{"formula": "OsTeS", "sg": "P2₁3", "xc": "HSE06 hybrid DFT", "calculated lowest direct bandgap [eV]": 1.09}
{"formula": "radium barium oxide Ra₄BaO₅", "sg": "R-3m", "xc": "HSE06 hybrid DFT", "calculated energy band gap [eV]": 3.57}
{"formula": "V₄CrAl₆SiO₂₄", "sg": "P1", "xc": "r2SCAN meta-GGA", "density [g/cm3]": 3.29, "energy relative to competing phases [meV per atom]": 28, "cohesive energy [eV/atom]": 6.02}
{"formula": "Al₂SF₄ (101)", "sg": "P4₂/n", "xc": "r2SCAN meta-GGA", "ionization potential [eV]": 7.79}
{"formula": "Tl2Ta4O11", "sg": "R-3c", "case": "N on O's site", "xc": "the study of a defect (r²SCAN, against HSE06's band edges, with one trapped carrier's self-interaction removed)", "ΔH_f of the defect at E_F = E_VBM + E_g/2 in its most favorable growth limit [eV]": 1.89}
{"formula": "Pd2Te3S", "sg": "P63/mmc", "xc": "r²SCAN+rVV10", "B_0 [GPa]": 70}
{"formula": "Dy5Lu3Ru2Sn2", "sg": "F-43m", "xc": "r2SCAN meta-GGA", "density [g/cm3]": 9.68, "DOS(E_F) [per eV per atom]": 0.63}
{"formula": "indium hafnium nitride In₂Hf₇N₈", "sg": "R-3m", "xc": "r2SCAN meta-GGA", "density [g/cm3]": 11.59, "cohesive energy [eV/atom]": 6.77, "DOS(E_F) [per eV per atom]": 0.254}
{"formula": "Cu2ZnGeTe4", "sg": "I-4", "xc": "r²SCAN+rVV10", "density [g/cm3]": 6.02, "energy relative to competing phases [meV per atom]": 11, "cohesive energy [eV/atom]": 3.21, "experiment": "Cu2ZnGeTe4 (stannite, I-42m): density 6.067 g/cm³ (300 K, X-ray)"}
{"formula": "calcium magnesium tin telluride Ca₃MgSnTe₅", "sg": "R3m", "xc": "r²SCAN+rVV10", "calculated lowest direct bandgap [eV]": 1.62}
{"formula": "TiNiZn2", "sg": "F-43m", "case": "(211) surface, no spin", "xc": "r2SCAN meta-GGA", "surface energy γ [J/m^2]": 1.94}
{"formula": "zirconium tantalum sulfide ZrTaS₄", "sg": "Pmc2₁", "xc": "rev-vdW-DF2", "density [g/cm3]": 5.28, "energy relative to competing phases [meV per atom]": 41, "DOS(E_F) [per eV per atom]": 0.35}
{"formula": "hafnium tantalum carbide HfTa₂C₂", "sg": "Fddd", "xc": "r2SCAN meta-GGA", "average volume per atom [Å³ per atom]": 13.5}
{"formula": "Ta3SiC", "sg": "Cmcm", "case": "(130) surface", "xc": "the study of adsorption in BEEF-vdW (on RPBE's structures)", "σ_BEEF-vdW(ΔE_ads(H)) [eV]": 0.06, "σ_BEEF-vdW(ΔE_ads(N)) [eV]": 0.29, "BEEF-vdW ensemble uncertainty in the adsorption energy difference between H and N [eV]": 0.26}
{"formula": "titanium molybdenum nitride Ti₄MoN₆", "sg": "C2/m", "xc": "r2SCAN meta-GGA", "remark": "the magnetic order is undecided", "site magnetic moment (max.) [μB]": 0.09, "μ_0M [T]": 0.02, "modulus of the electron spin polarization P(E_F) [%]": 2, "energy of the lowest non-ferromagnetic order relative to the ferromagnetic state [meV per magnetic atom]": 0.0}
{"formula": "titanium iron cobalt germanide Ti₂FeCo₃Ge₂", "sg": "Pn-3m", "case": "(111) face", "xc": "r2SCAN meta-GGA", "surface energy γ [J/m^2]": 2.34}
{"formula": "PbGe₂₄Si₁₁O₇₂", "sg": "P2", "case": "compare: mixture", "xc": "LDA against the same mixture relaxed again", "LDA decomposition energy (compound minus competing-phase mixture) [meV per atom]": 152}
{"formula": "CoFe₂Ta₂TiAs₃", "sg": "Imm2", "xc": "r2SCAN meta-GGA", "calculated energy band gap [eV]": 1.31}
{"formula": "TaTiHf₄Sc₂N₁₀", "sg": "Cm", "xc": "r2SCAN meta-GGA", "density [g/cm3]": 9.32, "cohesive energy [eV/atom]": 7.04, "DOS(E_F) [per eV per atom]": 0.055}
{"formula": "CsLa2CuSe4", "sg": "Cmcm", "xc": "r²SCAN+rVV10", "density [g/cm3]": 5.48, "energy relative to competing phases [meV per atom]": -13, "cohesive energy [eV/atom]": 4.86}
{"formula": "zirconium nitride Zr₁₁N₁₂", "sg": "R-3m", "xc": "r2SCAN meta-GGA", "average volume per atom [Å³ per atom]": 12.4}
{"formula": "Ti₈GeSi₇ (1-11)", "sg": "P-1", "xc": "r2SCAN meta-GGA", "ΔE_F* (r2SCAN) [eV]": -1.44}
{"formula": "Ti₃AlNdPb₂SrO₁₂", "sg": "C2/c", "xc": "r2SCAN meta-GGA", "average volume per atom [Å³ per atom]": 11.7}
{"formula": "Ga₄O₈H₈Cl₃F", "sg": "P1", "xc": "r2SCAN meta-GGA", "B_0 [GPa]": 48}
{"formula": "barium silver oxide Ba₃Ag₂O₅", "sg": "Cmcm", "xc": "r2SCAN meta-GGA", "density [g/cm3]": 6.62, "energy relative to competing phases [meV per atom]": 14, "cohesive energy [eV/atom]": 4.47}
{"formula": "GaMgPSe", "sg": "R3m", "xc": "r²SCAN+rVV10", "enthalpy of formation [eV/atom]": -0.86}
{"formula": "zinc molybdenum oxide Zn₂Mo₃O₈", "sg": "P6₃mc", "xc": "the study of doping limits (r²SCAN, against HSE06's band edges)", "VBM-referenced Fermi energy at the hole-doping limit [eV]": 0.73, "n-type doping limit below the conduction band minimum [eV]": -0.08}
{"formula": "tantalum niobium oxide TaNbO₅", "sg": "P-1", "case": "(110) face", "xc": "r²SCAN+rVV10", "surface energy γ [J/m^2]": 1.13}
{"formula": "intermetallic V₇Mn₆Fe₂ (102)", "sg": "P2/m", "xc": "r2SCAN meta-GGA", "surface energy γ [J/m^2]": 2.34}
{"formula": "Ba16HgPt7O24", "sg": "P2/m", "case": "no spin", "xc": "HSE06 hybrid DFT", "average volume per atom [Å³ per atom]": 17.7}
{"formula": "SbB₃O₆", "sg": "C2", "xc": "r2SCAN meta-GGA", "self-trapping energy E_ST for electrons [eV]": 0.80, "self-trapped electron level depth [eV]": 2.18, "self-trapping energy E_ST of an electron polaron on a metal or metalloid atom [eV]": 0.80}
{"formula": "FeNaRbCsF₆", "sg": "F-43m", "xc": "r²SCAN+U", "B_0 [GPa]": 45}